{"formula": "Al2 Mn1 Si1", "sg": "P6₃/mmc", "xc": "r2SCAN", "rigidity modulus [GPa]": 86, "tensile modulus [GPa]": 211}
{"formula": "Sr5Ag2O8", "sg": "Immm", "xc": "r2SCAN", "rigidity modulus [GPa]": 30, "tensile modulus [GPa]": 79}
{"formula": "In3 Mg1 Sc4", "sg": "I4/mmm", "xc": "r2SCAN", "rigidity modulus [GPa]": 36, "tensile modulus [GPa]": 92}
{"formula": "Ca2Co2GeN", "sg": "Immm", "xc": "r2SCAN", "rigidity modulus [GPa]": 40, "tensile modulus [GPa]": 104}
{"formula": "HoRu3C", "sg": "Pm-3m", "xc": "r2SCAN", "rigidity modulus [GPa]": 140, "tensile modulus [GPa]": 351}
{"formula": "adelite (CaMg(AsO₄)(OH))", "xc": "r2SCAN", "rigidity modulus [GPa]": 57, "tensile modulus [GPa]": 142}
{"formula": "Br12 Pb7 Se1", "sg": "R3̄", "xc": "r2SCAN+rVV10", "rigidity modulus [GPa]": 5, "tensile modulus [GPa]": 14}
{"formula": "Ca3 In1 Li1", "sg": "Cmcm", "xc": "r2SCAN", "rigidity modulus [GPa]": 19, "tensile modulus [GPa]": 45}